Calculated properties

Formula  Space group  Theory  ΔE_mix vs. P63mc InN and P63mc GaN [meV/atom]
GaIn5N6  P31m  DFT-PBEsol  13.88
Ga5InN6  P31m  GFN1-xTB (tight binding)  -46.09